Calculated properties

r²SCAN gives VS$_{2}$ (vanadium(IV) sulfide) in Pa$\bar{3}$ (remark: doubtful: it includes the strain energy of another functional's geometry) a ΔE relative to P42/mnm of 73.09 meV atom⁻¹. LDA predicts that MgO (magnesium monoxide) has a ΔE relative to P42/mnm of -172.1 meV atom⁻¹. r²SCAN gives NiBr$_{2}$ (nickelous bromide) in P$\bar{3}$m1 (initial structure: 1T (octahedral)) (remark: doubtful: it includes the strain energy of another functional's geometry) a ΔE relative to P42/mnm of -318.9 meV atom⁻¹. r²SCAN predicts that B1 zinc monoxide (remark: doubtful: it includes the strain energy of another functional's geometry) has a ΔE relative to P42/mnm of 81.75 meV atom⁻¹. PW91 predicts that hcp elemental tantalum in P6$_{3}$/mmc (remark: doubtful: it includes the strain energy of another functional's geometry) has a ΔE relative to P42/mnm of 269.4 meV atom⁻¹.